Calculated properties

[GGA-PBEsol] CaPdGa (P21/c): density of states N(E) averaged over approximately EF ± 0.4 eV = 0.413 states/eV per atom, Hill shear modulus = 29.26 GPa, Hill Young's modulus EH = 76.15 GPa, Poisson's ratio (Hill) = 0.301, isotropic aggregate VP = 4.160 km s⁻¹, speed of sound (shear waves, polycrystal) = 2.218 km s⁻¹
[PET-OMat-S (machine-learned potential)] CaSnS2 (P4/mmm, no. 123): atomic volume = 24.3 Å³ per atom